{"compound": "RbTlBi₂O₄", "space_group": "C2, No. 5", "method": "DFT (PBE)", "remark": "doubtful", "orientationally averaged effective hole mass (harmonic average) [m0]": 1.989}
{"compound": "Li₂PNO₂", "space_group": "Cmc2₁, No. 36", "method": "DFT (PBEsol)", "remark": "doubtful", "orientationally averaged effective hole mass (harmonic average) [m0]": 4.850}
{"compound": "InGa3Se3S", "space_group": "P3m1", "method": "PBE+D3(BJ)", "orientationally averaged effective hole mass (harmonic average) [m0]": 0.235}
{"compound": "AsPS₃", "space_group": "C2/m, No. 12", "method": "PBE+D3(BJ)", "remark": "doubtful", "orientationally averaged effective hole mass (harmonic average) [m0]": 0.269}
{"compound": "MgNiO₂", "space_group": "R3̄m, No. 166", "system": "+1.2% isotropic strain within the (0001) plane", "method": "DFT (PBEsol)", "remark": "doubtful", "orientationally averaged effective hole mass (harmonic average) [m0]": 3.944}
{"compound": "ordered Hg₀.₂₅Zn₀.₇₅S", "space_group": "P3m1, No. 156", "system": "+0.75% isotropic strain within the (0001) plane", "method": "DFT (PBE)", "orientationally averaged effective hole mass (harmonic average) [m0]": 0.394, "E(ε) − E(0) [meV per atom]": 0.832, "average in-plane stress (σ_xx + σ_yy)/2 (tensile > 0) [GPa]": 0.872}
{"compound": "ordered WS₀.₂₅Se₁.₇₅", "space_group": "P3m1, No. 156", "system": "-3% [112̄0] uniaxial strain, lateral dimensions fixed", "method": "PBE+D3(BJ)", "orientationally averaged effective hole mass (harmonic average) [m0]": 1.068, "E(ε) − E(0) [meV per atom]": 12.62, "σ (uniaxial, tension positive) [GPa]": -7.099}
{"compound": "K3Cl2Br", "space_group": "P-3m1", "system": "+1% biaxial strain in the (0001) plane", "method": "LDA (VWN)", "orientationally averaged effective hole mass (harmonic average) [m0]": 1.325}
{"compound": "indium sulphide (In₂S₃)", "system": "two-dimensional crystal, fixed Sb₂S₃ cell", "method": "DFT-LDA", "orientationally averaged effective hole mass (harmonic average) [m0]": 0.578}
{"compound": "inverse spinel cadmium orthostannate", "space_group": "Imma, No. 74", "method": "GLLB-SC", "remark": "doubtful", "orientationally averaged effective hole mass (harmonic average) [m0]": 2.269}
{"compound": "ordered Sc₀.₂₅In₀.₅Ga₀.₂₅N", "space_group": "Cmmm, No. 65", "system": "+1.2% isotropic strain within the (001) plane", "method": "DFT (PBE)", "remark": "doubtful", "orientationally averaged effective hole mass (harmonic average) [m0]": 0.459}
{"compound": "ordered W₀.₅Mo₀.₅Te₂", "space_group": "P6̄m2, No. 187", "system": "external pressure of 6 GPa", "method": "DFT-LDA", "orientationally averaged effective hole mass (harmonic average) [m0]": 1.175}
{"compound": "Zr₂TiGeO₈", "space_group": "Cm, No. 8", "method": "DFT (PBEsol)", "remark": "doubtful", "orientationally averaged effective hole mass (harmonic average) [m0]": 7.560}
{"compound": "strontium dicarbide-II", "space_group": "C2/c, No. 15", "method": "DFT (PBE)", "orientationally averaged effective hole mass (harmonic average) [m0]": 2.851}
{"compound": "ordered Sn₀.₅Si₀.₅C", "space_group": "P3m1, No. 156", "method": "GLLB-SC", "orientationally averaged effective hole mass (harmonic average) [m0]": 0.455}
{"compound": "ordered Sn₀.₂Ge₀.₈Te", "space_group": "Cm, No. 8", "system": "(001) in-plane biaxial strain of +2.4%, no out-of-plane cell relaxation", "method": "DFT (PBE)", "remark": "doubtful", "orientationally averaged effective hole mass (harmonic average) [m0]": 0.151}